Computed values

[PBEsol] NiPd5In2Sn4 (space group Immm): DOS within ~0.4 eV of EF = 0.379 states/eV per atom, isotropic shear modulus μ (Hill approximation) = 44.36 GPa, VRH-averaged elastic modulus E = 118.5 GPa, Γ-point frequency of the computational cell's topmost phonon branch = 239.1 cm⁻¹, energy relative to the composition-weighted average of Ni3InSn2 and Pd3InSn2 in their P6/mmm forms = 10.78 meV per atom, Hill-averaged Poisson ratio = 0.336